Calculated properties

Sn4P3 (space group R-3m) / r²SCAN / reflectance (450 nm): 72 % / reflectance (550 nm): 69 % / reflectance (633 nm): 72 % / reflectance (650 nm): 71 %
Co5Pd (space group Cmmm) / r²SCAN / reflectance (450 nm): 64 % / reflectance (550 nm): 63 % / reflectance (633 nm): 66 % / reflectance (650 nm): 66 %
Ba2Pd3In (space group R-3m) / r²SCAN / reflectance (450 nm): 44 % / reflectance (550 nm): 47 % / reflectance (633 nm): 45 % / reflectance (650 nm): 45 %
CaAg2Au9 (space group R-3m) / r²SCAN / reflectance (450 nm): 49 % / reflectance (550 nm): 61 % / reflectance (633 nm): 70 % / reflectance (650 nm): 70 %
ordered Hf0.5Zr1.5Ge (space group Fmm2) / r²SCAN / reflectance (450 nm): 46 % / reflectance (550 nm): 48 % / reflectance (633 nm): 49 % / reflectance (650 nm): 49 %
La2ScIr4As3 (space group P-4m2) / r²SCAN / reflectance (450 nm): 48 % / reflectance (550 nm): 42 % / reflectance (633 nm): 46 % / reflectance (650 nm): 46 %
Ba3MgIn (space group Cmcm) / r²SCAN / reflectance (450 nm): 51 % / reflectance (550 nm): 61 % / reflectance (633 nm): 51 % / reflectance (650 nm): 52 %
Ta2Au (space group Fmmm) / r²SCAN / reflectance (450 nm): 51 % / reflectance (550 nm): 55 % / reflectance (633 nm): 58 % / reflectance (650 nm): 59 %